crystal	space group	case	functional	remark	result
Si3Ge2Sn	I-4m2, No. 119	neutral vacancy on the tin sublattice (VSn), periodic cell with 30 atoms	HSE	-	computed gap between filled and empty levels 0.128 eV
Ga2SeS	-	neutral selenium-on-gallium antisite defect (SeGa) (next to 1 Ga, 1 S and 2 Se) in a sheet, periodic cell with 32 atoms	HISS	-	computed gap between filled and empty levels 1.411 eV; net spin moment of the cell 1 μB; largest spin moment on one atom 0.454 μB
K2H2AlOF5	Cmcm, No. 63	germanium atom occupying an aluminum lattice site (GeAl), 1 in every 4 substituted	DD-PBE0	-	computed gap between filled and empty levels 5.020 eV; net spin moment of the cell 1 μB; largest spin moment on one atom 0.320 μB
LaSO	Cmce, No. 64	chlorine atom occupying a sulfur lattice site (ClS), 12.5% Cl-doped	GGA-PBEsol	-	computed gap between filled and empty levels 0.000 eV
3R-LaCuO2	-	arsenic atom occupying a copper lattice site (AsCu), 1 in every 8 substituted	B3LYP	-	computed gap between filled and empty levels 1.859 eV; net spin moment of the cell 2 μB
In5Al2PAs6	I-4m2	neutral In interstitial, 28-atom cell	GGA-PBEsol	-	computed gap between filled and empty levels 0.000 eV
GeS2	I-42d, No. 122	iodine atom occupying a sulfur lattice site (IS), 1 in every 20 substituted	DD-r2SCANH	-	computed gap between filled and empty levels 1.871 eV; net spin moment of the cell 1 μB; largest spin moment on one atom 0.233 μB
cubic RbUO₃	Pm3̄m, No. 221	potassium-for-rubidium substitution, substituted fraction x = 1/7	r2SCANh	-	computed gap between filled and empty levels 2.606 eV; net spin moment of the cell 7 μB; largest spin moment on one atom 0.890 μB
copper tantalum oxide CuTa2O6	P-1, No. 2	hafnium atom occupying a tantalum lattice site (HfTa), 1 in every 8 substituted	HISS	not the ground state	computed gap between filled and empty levels 2.806 eV; net spin moment of the cell 3 μB; largest spin moment on one atom 0.805 μB
SrNb2O6	C2/m	N substituting for O (site 1 of 3), 1 in 18	GW (G₀W₀@r2SCAN)	-	computed gap between filled and empty levels 2.420 eV
Na2ZnSn2S6	Fdd2	Sb substituting for Sn, 1 in 8	HSE	-	computed gap between filled and empty levels 0.000 eV
Sb12Se2Te21	P1	close pair	rVV10	-	computed gap between filled and empty levels 0.000 eV